DFT results

According to AM05, KLiBi2O6 [R32] (remark: doubtful: the cell and its end members may not have kept one structure) has an energy relative to the composition-weighted average of LiBiO₃ and KBiO₃ in their R3̄c forms of 65.48 meV per atom.